Rh(111) (clean surface), surface Rh atom (bonded to 9 Rh, and to Al of the adsorbate; level with the adsorbate-free surface's top heavy atom) beside intact adsorbed AlMe3, areal coverage of 1.01 per square nanometer
functional: PBEsol ΔSCF on r²SCAN+rVV10 geometries
remark: its lab check passed, but had no case like this
Rh 3d5/2 BE (vs. E_F, one-point calibration to experiment): 306.78 eV
Rh 3d5/2 binding energy shift relative to the substrate peak: -0.43 eV